Calculated properties

1. PrMgSi2 (I41/amd, tetragonal): DFT-r2SCAN mean imaginary part of the interband dielectric function from 800 to 2500 nm 30
2. K4PoSe (P4/mmm, tetragonal): r2SCAN+rVV10 computed Eg^dir (with SOC) 1.48 eV